Computed values

MoO(OH)⁻(g) → MoO⁻(g) + OH(g) by ωB97M-V//ωB97X-D3(BJ) (remark: not checked against measurements; a ground state's spin is unsure) -> D(0 K) 4.84 eV